DFT results

vacuum-separated HfO₂ (100) slab containing 6 cation layers and constructed from the monoclinic structure (space group P21/c), 2 O replaced by 2 F apiece on each surface per 27 Å² cell by r2SCAN+rVV10 (remark: not checked against measurements) -> average Bader charge per cation in cation layer 1 from each surface, both sides averaged 2.75 e, average Bader charge per cation in cation layer 2 from each surface, both sides averaged 2.67 e, average Bader charge per cation in cation layer 3 from each surface, both sides averaged 2.66 e
a free-standing (101) film of 5 cation layers cut from tetragonal (P42/nmc) Hf0.5Zr0.5O2, indexed on a 3.6 × 3.6 × 5.2 Å cell, Hf and Zr in alternate planes, with 3 NH3 taken up on each face per 45 Å² cell by r2SCAN+rVV10 (remark: not checked against measurements; it may have no barrier to the lower form; some molecules are loosely bound and turn easily; sensitive to the arrangement of H; only metastable) -> layer-averaged cation Bader charge (cation layer 1, numbered from the side with the higher vacuum level) 2.64 e, layer-averaged cation Bader charge (cation layer 2, numbered from the side with the higher vacuum level) 2.67 e, layer-averaged cation Bader charge (cation layer 3, numbered from the side with the higher vacuum level) 2.68 e, layer-averaged cation Bader charge (cation layer 4, numbered from the side with the higher vacuum level) 2.67 e, layer-averaged cation Bader charge (cation layer 5, numbered from the side with the higher vacuum level) 2.66 e